Calculated properties

We ran optB86b-vdW on a HfSSe (S-Hf-Se from the bottom) on ZrS₂ bilayer with both layers on AbC sites (sites lettered from the bottom, anions in capitals, strained to a common lattice) (remark: not checked against measurements) and found that its electrostatic potential step (vacuum above minus below) is 30.7 mV, its interlayer shear mode of rigid layers is 18.3 cm-1 and its interlayer breathing mode of rigid layers is 36.0 cm-1. When gaseous MoCl5(py)⁺ (singlet, cation of: pentachloro(pyridine)molybdenum) is calculated with ωB97X-D3(BJ), the largest Cl-Mo-N angle is 180 degrees. We ran RPBE ΔSCF on r2SCAN+rVV10 geometries on an O atom (bonded to C; one of 6 alike) of intact adsorbed dicobalt hexacarbonyl tert-butylacetylene on pristine copper (111) substrate (coverage 0.67 per nm²) (remark: not checked against measurements; partly dissociated, with a bond stretched by over 18%) and found that its core-level O 1s binding-energy shift (relative to O bonded to C in gaseous CCTBA, after adding the adsorbate-free surface's work function) is -3.12 eV. When an ordered monolayer of the alcohol C8H18O (R-OH → RO* + H*, R = octyl, H* on a surface anion) on bare hex-La₂O₃(0001) (3.74 molecules per nm², 2 per cell) is calculated with optB88-vdW on rev-vdW-DF2 geometries (remark: not checked against measurements; includes a rearrangement of the surface), the reaction energy per molecule (from the uncoated surface and the gas, negative if favourable) is -2.09 eV. We ran DD-PBE0 on HSE06 geometries on W on C's site in C (Fd-3m) (charge -1, spin 1/2, about D2d symmetry) and found that its net spin on all the C atoms is 0.36 electrons and its net spin on all the W atoms is 0.64 electrons. We ran harmonic transition-state theory on RPBE//rev-vdW-DF2 on the surface reaction RuOF₄_ads → RuOF₃_ads + F_ads on Ru(0001) with 13.8 × 10¹⁴ cm⁻² of preadsorbed Al (1.02 nm² cell) (remark: an adsorbed state may be short-lived; it may split as it lands; may be too fast, as any rise to the separated fragments isn't counted; further bonds break past the saddle) and found that its log10 of the forward rate constant in s⁻¹ (200 °C) is 10.1, its log10 of the forward rate constant in s⁻¹ (300 °C) is 10.5 and its log10 of the forward rate constant in s⁻¹ (400 °C) is 10.9. When the TiN/o-Hf₀.₅Zr₀.₅O₂/TiN stack in short circuit ((001)-oriented Pca2_1 film, Ti-terminated (111) electrodes) (8 cation planes thick, ordered alloy, rock-salt TiN strained to fit the film, abrupt single-domain model, polarization counted from cubic fluorite, with 1/2 O added and 1/2 H added for each outermost cation at its top interface, polarized toward the top interface) is calculated with LDA on r2SCAN+rVV10 geometries (remark: the same calculation in HSE06 missed its lab check), the electron barrier (interface that the polarization points away from) is 0.76 eV, the electron barrier (interface that the polarization points toward) is 0.90 eV, the hole barrier (interface that the polarization points away from) is 3.25 eV and the hole barrier (interface that the polarization points toward) is 3.11 eV. We ran HSE06 on Ta on Hf's site next to Zr on Hf's site in monoclinic HfO2 (P21/c) (charge 0, spin 1/2, about C1 symmetry, nucleus: O with 1 Ta at 2.01 Å and 2 Hf at 2.08 to 2.13 Å, 2.01 Å from the atom with the most spin) and found that its isotropic ¹⁷O hyperfine coupling a is 4.53 MHz, its axial ¹⁷O hyperfine coupling b (A∥ = a + 2b) is -2.98 MHz, its quadrupole coupling eQVzz/h of ¹⁷O is -1.51 MHz, its field-gradient asymmetry η is 0.77, its net spin on the atom (in its Voronoi cell) is 0.028 electrons and its net s spin on the atom (in its PAW sphere) is -0.001 electrons. When the ligand transfer Cl* + Al(CH3)3 → CH3* + AlCl(CH3)2, which hands CH3 to a top Cu atom (originally bonded to 3 Cl) on CuCl(110) (1.60 nm² cell) is calculated with rev-vdW-DF2//r2SCAN+rVV10 (remark: not checked against measurements; the whole slab distorted, so it may not be the real surface), the energy of the most strongly bound state found (relative to the separated reactants) is -0.74 eV. We ran r2SCAN on tungsten volume diffusion in crystalline fcc iridium (remark: this method missed its lab check) and found that its energy of the substitutional W above the most stable state of W there is 0.00 eV and its energy of the pair of substitutional W and a vacancy on Ir sites above the most stable state of W there is 1.58 eV. When an H interstitial near the HfO₂/GaN(0001) interface (0.1 Å into the GaN from interface 2, the N face, (000-1), of GaN against HfO2, bonded to 1 N at charge +1, bonded to 2 Hf at charge -1) is calculated with HSE06 (remark: one site in one model; a metastable level; the H stays a proton, with its electrons on the stack's own atoms; this method missed its lab check), the transition level above valence band of GaN (0/-1) is 2.00 eV, the transition level below conduction band of GaN (0/-1) is 1.21 eV, the transition level above valence band of amorphous HfO2 (0/-1) is 2.69 eV and the transition level below conduction band of amorphous HfO2 (0/-1) is 2.87 eV. When a C atom (in C4H8O; bonded to 2 H and 2 C; one of 2 alike) of reacted butanal (turned into C5H11O (with CH3 from the slab, on Si)) on a-SiO₂ carrying 2.1 trimethylsilyloxy groups and 2.1 OH per square nanometre (coverage 0.69 per nm²) is calculated with PBEsol ΔSCF on r2SCAN+rVV10 geometries (remark: not checked against measurements; one small patch, and a learned potential made the glass; the surface is metastable, as it has a lower form; other products may be lower), the core-level C 1s binding-energy shift (relative to C bonded to 2 H and 2 C in gaseous butanal, a mean over 2 such atoms) is -1.75 eV. When Ga at the Al position next to Mg at the Al position in theta-Al₂O₃ (charge 0, spin 1/2, on the Al site with 4 O at a mean 1.77 Å and the Al site with 6 O at a mean 1.93 Å, about C1 symmetry, nucleus: Mg with 6 O at 1.96 to 2.13 Å, part of the defect, 2.13 Å from the atom with the most spin) is calculated with r2SCAN on HSE06 geometries (remark: HSE06, which gave the structure, may spread the hole too far; the isotropic part lacks core polarization), the isotropic ²⁵Mg hyperfine coupling a is 1.66 MHz and the axial ²⁵Mg hyperfine coupling b (A∥ = a + 2b) is -0.14 MHz. When a near-interfacial C DB (three back bonds to Si) with added S in a stack of SiO₂ on {0001}-oriented 4H-SiC (0.9 Å into the 4H-SiC from interface 2, the C face, (000-1), of 4H-SiC against SiO2) is calculated with HSE06 (remark: one site in one model; the site was built around H, so may be tight; a lower structure may be missing; not checked against measurements), the binding energy (positive if bound) relative to a free S atom (charge -1 before and after) is 2.14 eV and the binding energy (positive if bound) relative to a free S atom (Fermi level at the CBM of 4H-SiC) is 2.14 eV. We ran RPBE//rev-vdW-DF2 on Al(C₂H₅)₃(a) → Al(C₂H₅)₂(a) + C₂H₅(a) on Al-terminated Al₃Ta(110) with 5.0 adsorbed C₂H₅ per nm² (1.4 nm² cell) (remark: the layer rearranges into a higher form than its reference, and a lower one may exist; no saddle, and the path may rise further) and found that its energy of the proposed path's top relative to the gas-phase reactant is 4.34 eV. We ran ωB97X-D3(BJ) on the transition state for the gas-phase ligand-exchange reaction TaI₅ + BCl₃ → TaClI₄ + BCl₂I (singlet path, step 2 of 2) and found that its magnitude of the imaginary frequency is 175 cm-1 and its total Hirshfeld charge on the first reactant's atoms is 0.12 e. We ran r2SCAN+rVV10//rev-vdW-DF2 on the reaction Al(CH3CH(CH2)CH3)3* → Al(CH3CH(CH2)CH3)2* + CH3CH(CH2)CH3* on Al/Sc-terminated Al3Sc(111) precovered with 2.5 (Cp) per nm² (2.03 nm² cell) (remark: the same calculation in rev-vdW-DF2 missed its lab check on clean surfaces' barriers; the surface itself rearranges; any barrier to entering the layer is left out) and found that its energy of the transition state relative to the gas-phase reactant is -0.24 eV. We ran HSE06+D3(BJ) on a near-interfacial H_i defect in the a-HfO₂/single-layer MoS₂ heterostructure (0.4 Å into the monolayer MoS2 from interface 2, bonded to 1 O at charge +1, bonded to 1 S at charge -1) (remark: one site in one model; one charge is only metastable; this method missed its lab check) and found that its transition level above valence band of amorphous HfO2 (+1/-1) is 3.93 eV and its transition level below conduction band of amorphous HfO2 (+1/-1) is 1.63 eV. When one impact of a neutral 50 eV Ar atom on β-Si₃N₄(0001) with 6.0 F per nm² and 6.0 NH per nm² (incident along the normal, on a line that passes 0.15 Å from H 0.7 Å above the top and 0.52 Å from N 0.2 Å below the top, slab at 0 K, depths below the host's highest atom, negative above it) is calculated with r2SCAN molecular dynamics (remark: one trajectory, not a mean), the depth of the projectile (at 0.8 fs) is -3.64 Å, the depth of the projectile (at 5 fs) is -2.99 Å, the depth of the projectile (at 9.2 fs) is -2.34 Å, the depth of the projectile (at 13.5 fs) is -1.70 Å, the depth of the projectile (at 16.7 fs) is -1.27 Å and the depth of the projectile (at 18.3 fs) is -1.09 Å. We ran r2SCAN on HSE06 geometries on Sn at the Ga position next to a Ga vacancy in wurtzite GaN (#186) (charge +1, spin 3/2, about Cs symmetry, nucleus: Ga with 4 N at 1.93 to 1.95 Å, 1.93 Å from the atom with the most spin, mean of 2 alike, the lower in isotropic coupling's size of 2 such) (remark: the ground state is unsure; the isotropic part lacks core polarization; in a test radical the isotropic part was over 25% off the all-electron value) and found that its isotropic ⁶⁹Ga hyperfine coupling a is -36.1 MHz and its axial ⁶⁹Ga hyperfine coupling b (A∥ = a + 2b) is 0.40 MHz. When an O atom (bonded to 4 In; 3.28 Å from the defect) at interstitial H (charge -1; as a hydroxyl; nearest metals In at 2.6 Å, In at 2.7 Å, In at 2.9 Å, In at 3.2 Å and In at 3.2 Å) in amorphous In₂O₃ is calculated with r2SCAN (remark: not checked against measurements; a learned potential made the glass; metals trap two of the electrons, and in HSE06 such forms are almost never as stable as charge +1; includes a lasting rearrangement of the glass; without the cell's charged background, about 0.2 eV higher per unit of positive charge; with the core hole its sign may differ), the initial-state O 1s binding-energy shift (relative to its element's mean in the defect-free film) is 0.22 eV and the initial-state O 1s binding-energy shift (relative to the same atom without the defect) is 0.23 eV. When the reaction Al(C₂H₅)₃I* → Al(C₂H₅)₃* + I* on Al-terminated D023-ZrAl₃(110) is calculated with optB88-vdW//rev-vdW-DF2 (remark: this method puts whole depositions too far uphill), the reaction energy (each species adsorbed separately) is -0.39 eV. When a monolayer of SnS-type PbGeTe₂ with Ge and Te in the top sublayer and Pb and Te in the bottom sublayer, containing an uncharged 180° domain wall (started on a row with an upper metal, two walls per 10 cells) is calculated with r2SCAN+rVV10 (remark: not checked against measurements; the wall may be at a saddle, and functionals differ widely), the wall energy (negative if stripes are preferred) is 55.61 meV/Å, the wall width (from the steepest gradient between rows) is 6.3 Å and the peak polar displacement between the walls as a share of the uniform layer's is 1.15. We ran LDA on r2SCAN+rVV10 geometries on an unsupported 6-cation-layer Hf₀.₅Zr₀.₅O₂ (100) slab cleaved from the centrosymmetric orthorhombic Pbcn phase (indexed on a 4.9 × 5.7 × 5.2 Å cell, Hf and Zr in alternate planes, with 1 HF taken up on each face per 30 Å² cell) (remark: not checked against measurements; sensitive to the arrangement of H) and found that its magnitude of the difference between its faces' vacuum levels is 0.01 eV. We ran RPBE//rev-vdW-DF2 on the reaction SiH3CH3* → CH3* + SiH3* on Co/Si-terminated CoSi(100) precovered with 8.5 Cl per nm² (1.17 nm² cell) (remark: the surface itself rearranges; the saddle has no imaginary mode on a rigid slab; the layer rearranges into a higher form than its reference, and a lower one may exist) and found that its reverse activation barrier from the separately adsorbed products is 1.39 eV. We ran LDA on Ba-alloyed RP Sr₄Ti₃O₁₀ (2 Sr → Ba per 2 f.u.) (lowest arrangement found, stress-free, space group I4mm, the ideal Ruddlesden-Popper cell's axes a ≤ b) (remark: not checked against measurements; functionals disagree on whether it's polar; includes local shifts around the defects) and found that its mean polar displacement of Ti along a is 0.000 Å, its mean polar displacement of Ti along b is 0.000 Å and its mean polar displacement of Ti along c is 0.004 Å. When Hf at the Ga position in ZnInGaO₄ (#160) (ordered model, charge +1, no free-carrier scattering, 1e20 defects/cm³) is calculated with HSE06 (partly with r2SCAN force constants) + T-matrix and Boltzmann transport (remark: the same calculation in r2SCAN missed its lab check on dopants that give free carriers; the defect's scattering is probably a little low; the real, disordered material conducts heat much less well), the lattice thermal conductivity at 300 K (along c) is 15.9 W/(m K). We ran r2SCAN on a Zn atom (bonded to 4 O; 3.72 Å from the defect) at an O vacancy holding two H (charge +2; as one H on metal and a hydroxyl; the missing O was bonded to 1 In, 1 Ga and 1 Zn; nearest metals Zn at 1.9 Å, Ga at 2.1 Å, In at 2.9 Å, Ga at 3.3 Å and Ga at 3.3 Å) in a-In–Ga–Zn–O with cation ratio In:Ga:Zn = 1:2:1 (remark: such values missed their lab check; a learned potential made the glass) and found that its quadrupole coupling C_Q of ⁶⁷Zn is 43.9 MHz and its field-gradient asymmetry η is 0.47. We ran r2SCAN with a full core hole on the O atom (of those within 4 Å) whose 1s level changes most at an O vacancy (charge +2) in amorphous In-Ga-Zn oxide (In:Ga:Zn = 1:3:6) (remark: such values missed their lab check; a learned potential made the glass; some sites aren't minima in HSE06; most sites include a lasting rearrangement of the glass) and found that its onset of the O K-edge absorption (where the cross-section reaches 0.25 Mb, with 1 eV broadening, calibrated to ZnO's measured peak, mean over the 3 sites where it's bonded to 1 Ga and 2 Zn) is 531.90 eV, its onset of the O K-edge absorption (where the cross-section reaches 0.25 Mb, with 1 eV broadening, calibrated to ZnO's measured peak, mean over the 6 sites where it's bonded to 1 Ga and 3 Zn) is 532.39 eV, its onset of the O K-edge absorption (where the cross-section reaches 0.25 Mb, with 1 eV broadening, calibrated to ZnO's measured peak, mean over the 4 sites where it's bonded to 1 In, 1 Ga and 1 Zn) is 531.67 eV, its onset of the O K-edge absorption (where the cross-section reaches 0.25 Mb, with 1 eV broadening, calibrated to ZnO's measured peak, mean over the 7 sites where it's bonded to 1 In, 1 Ga and 2 Zn) is 532.30 eV, its onset of the O K-edge absorption (where the cross-section reaches 0.25 Mb, with 1 eV broadening, calibrated to ZnO's measured peak, mean over the 3 sites where it's bonded to 1 In and 3 Zn) is 531.79 eV and its onset of the O K-edge absorption (where the cross-section reaches 0.25 Mb, with 1 eV broadening, calibrated to ZnO's measured peak, mean over the 3 sites where it's bonded to 4 Zn) is 532.13 eV. We ran DD-PBE0 on HSE06 geometries on B at the C position next to S at the C position in 4H-SiC (#186) (4H polytype, charge 0, spin 1/2, on the hexagonal site of C and the quasi-cubic site of C, about C1 symmetry, nucleus: Si with 3 C at 1.84 Å and 1 S at 2.28 Å, with the most spin) (remark: probably depends on the cell's size) and found that its net spin on the atom (in its Voronoi cell) is 0.206 electrons. When Li at the Mg position next to an O vacancy in MgO (#225) (charge 0, spin 1/2, about C4v symmetry, nucleus: O with 5 Mg at 2.06 to 2.10 Å and 1 Li at 2.15 Å, 4.78 Å from the atom with the most spin, mean of 4 alike) is calculated with r2SCAN on HSE06 geometries (remark: in a test radical the isotropic part was over 25% off the all-electron value), the isotropic ¹⁷O hyperfine coupling a is -11.2 MHz and the axial ¹⁷O hyperfine coupling b (A∥ = a + 2b) is -2.54 MHz. We ran r2SCAN+rVV10//rev-vdW-DF2 on a CH₂ adsorbate on Al-terminated Al₃Ti(110) bearing 12.1 C atoms nm⁻² (1.4 nm² cell) (remark: the same calculation in rev-vdW-DF2 missed its lab check on clean surfaces; the surface itself rearranges; the layer rearranges into a lower form than its reference; an adsorbed state may be short-lived; the search may have missed a lower arrangement of the layer; may include a further rebuilding of the surface) and found that its formation energy (against CH4(g) and H2(g)) is -0.65 eV and its change in adsorption energy from the clean surface (positive if weaker) is -1.54 eV.